Simulation summary

Q: What does r2SCAN on r2SCAN+rVV10 geometries give for a C atom (in C6H15NSi; bonded to 3 H and C; one of 4 alike) of reacted SiH3(NiPr2) (split into C6H15NSi (on Al and Ru) and 2 × H (on Ru)) on pristine RuAl (110) facet (adsorption density 1.00 nm⁻²) (remark: other products may be lower)?
A: The Bader charge of C (ground state) is 0.00 e and the range of the initial-state C 1s shifts over the like atoms (highest less lowest) is 0.44 eV.

Q: What does B2GP-PLYP-D3(BJ)//ωB97X-D3(BJ) give for the gas-phase dissociation AcOEt → OAc + C2H5 (parent molecule: ethyl acetate) (remark: not checked against measurements)?
A: The bond dissociation energy at 0 K is 3.67 eV.